r²SCAN+rVV10 on rev-vdW-DF2 geometries run on bare GaN(10-10), ordered monolayer of the alcohol C10H5F17O (R-OH → RO* + H*, R = 1H,1H,2H,2H-perfluorodecyl, H* on a surface anion), 2.43 molecules per nm², 2 per cell (remark: this kind of calculation missed its lab check; such changes were mostly too negative) finished: coating-induced vacuum level shift without band bending = -0.05 eV
BEEF-vdW on rev-vdW-DF2 geometries run on bare AlN(10-10), ordered monolayer of the phosphonic acid C6H7O3P (R-PO(OH)2 → RPO3H* + H*, R = phenyl, H* on a surface anion), 4.32 molecules per nm², 2 per cell (remark: this kind of calculation missed its lab check; such changes were mostly too negative; protons moved, so the layer isn't quite the equation's product; the molecules pull a cation off the surface, and may etch it) finished: coating-induced vacuum level shift without band bending = -0.14 eV